Calculated properties

With DFT (LDA), we obtain for GaInNSb (space group R3m) (remark: doubtful) an average Fermi velocity of 9.024 10⁵ m/s. Calculations on In2Pb (space group Fm-3m) with RPBE yield an average Fermi velocity of 7.508 10⁵ m/s. Calculations on V3Ge (space group Pm-3m) with DFT-PBE (remark: doubtful) yield an average Fermi velocity of 2.059 10⁵ m/s. With DFT-PBEsol, we obtain for Co2FeIn (space group P4/mmm) (lattice parameters set to Co2FeAl values) an average Fermi velocity of 3.583 10⁵ m/s and a highest spin moment of any atom of 2.640 μB. With PBEsol+D3(BJ), we obtain for PbSiAs2 (space group R3m) (remark: doubtful) an average Fermi velocity of 4.862 10⁵ m/s. With DFT-PBEsol, we obtain for TlAuNP (space group R3m) (under 3 GPa pressure) (remark: doubtful) an average Fermi velocity of 5.682 10⁵ m/s. With DFT-r2SCAN, we obtain for B2 IrAl an average Fermi velocity of 5.046 10⁵ m/s, a Drude plasma energy ħω_p averaged over directions of 4.317 eV and a (ρλ)_avg over directions of 24.51 10⁻¹⁶ Ω m². With LAK, we obtain for ZnAuAg2 (space group Pmm2) (remark: doubtful) an average Fermi velocity of 10.97 10⁵ m/s. With PW91, we obtain for tungsten silicide (space group Fm-3m) (remark: doubtful) an average Fermi velocity of 4.643 10⁵ m/s. With DFT-r2SCAN, we obtain for gamma′-TiNi3 an average Fermi velocity of 2.986 10⁵ m/s, a G_VRH of 109.9 GPa, a Young's modulus (Voigt–Reuss–Hill average) of 281.9 GPa, an elastic modulus C11 of 323.9 GPa, an elastic modulus C12 of 162.3 GPa and an elastic modulus C44 of 135.0 GPa. With vdW-DF-cx, we obtain for indium monoantimonide (space group P4/nmm) (lattice parameters set to InBi values) an average Fermi velocity of 5.852 10⁵ m/s. Calculations on CoAgZn2 (space group P4/mmm) ((001) in-plane biaxial strain of +1%) with DFT-PBEsol yield an average Fermi velocity of 5.079 10⁵ m/s. Calculations on TaSbBr (space group P3m1) with optB88-vdW yield an average Fermi velocity of 4.892 10⁵ m/s. With DFT-PBEsol, we obtain for GaAl (space group R-3m) ((0001) in-plane biaxial strain of -3%) (remark: doubtful) an average Fermi velocity of 14.36 10⁵ m/s. Calculations on EuZnS2 (space group R-3m) with LDA (VWN) yield an average Fermi velocity of 1.403 10⁵ m/s and a highest spin moment of any atom of 6.773 μB. With DFT-r2SCAN, we obtain for BiSi3 (space group Im-3m) ((001) in-plane biaxial strain of +2%) (remark: doubtful) an average Fermi velocity of 9.277 10⁵ m/s. Calculations on manganese monotelluride (space group P63/mmc) with DFT (LDA) yield an average Fermi velocity of 2.802 10⁵ m/s, a near-EF spin polarization of -25.82 % and a highest spin moment of any atom of 1.813 μB. In experiments on MnTe (NiAs type, P63/mmc), the ordered moment is 5 μB (for Mn). With DFT-r2SCAN, we obtain for WMoN2 (space group P3m1) ((10-10) in-plane biaxial strain of +3%) (remark: doubtful: the k-mesh, or the interpolation on it, may be too coarse) an average Fermi velocity of 3.793 10⁵ m/s. With TPSS, we obtain for 4H-Au (space group P63/mmc) (-1.5% uniaxial strain along [0001]) an average Fermi velocity of 13.09 10⁵ m/s. Calculations on OsSi (space group Pm-3m) with DFT-PBEsol yield an average Fermi velocity of 8.425 10⁵ m/s. With DFT (LDA), we obtain for 4H-metallic silver (space group P63/mmc) (remark: doubtful) an average Fermi velocity of 12.99 10⁵ m/s. With SCAN, we obtain for platinum monobismuthide (space group Pm-3m) (remark: doubtful) an average Fermi velocity of 10.15 10⁵ m/s. Calculations on dhcp aluminium (initial structure: P63/mmc) with DFT-PBEsol (remark: doubtful) yield an average Fermi velocity of 12.99 10⁵ m/s. Calculations on B2 PdCu (space group Pm-3m) with WC yield an average Fermi velocity of 4.020 10⁵ m/s, a G_VRH of 46.32 GPa, a Young's modulus (Voigt–Reuss–Hill average) of 127.5 GPa, an elastic modulus C11 of 189.8 GPa, an elastic modulus C12 of 162.3 GPa and a Voigt-Reuss-Hill Poisson ratio ν_VRH of 0.376. With DFT-PBE, we obtain for rhombohedral Sb (space group R-3m) (-2.4% biaxial strain in the (0001) plane) an average Fermi velocity of 6.898 10⁵ m/s. Calculations on ThZn2 (space group P6/mmm) (applied [1-100]–[11-20] shear of +1.2%) with rev-vdW-DF2 (remark: doubtful) yield an average Fermi velocity of 3.271 10⁵ m/s. With LDA (VWN), we obtain for TiCoMoAl (space group F-43m) (remark: doubtful) an average Fermi velocity of 2.201 10⁵ m/s. Calculations on InGaSe2 (space group P4/mmm) (+4.5% biaxial strain in the (001) plane) with DFT-PBE (remark: doubtful) yield an average Fermi velocity of 7.721 10⁵ m/s and a strain energy per atom of 19.10 meV/atom. With DFT-PBEsol, we obtain for B1 silver monofluoride (uniaxially strained by +1.2% along [001]) an average Fermi velocity of 2.260 10⁵ m/s. With DFT-r2SCAN, we obtain for TiNb (space group Pm-3m) (remark: doubtful) an average Fermi velocity of 3.813 10⁵ m/s. Calculations on CdCoO2 (space group R-3m) ((0001) in-plane biaxial strain of +2.4%) with DFT-PBEsol yield an average Fermi velocity of 0.693 10⁵ m/s, a near-EF spin polarization of -98.52 % and a highest spin moment of any atom of 2.522 μB. Calculations on CaAl2 (space group P6/mmm) (started as P-3m1) with DFT (LDA) (remark: doubtful) yield an average Fermi velocity of 7.422 10⁵ m/s.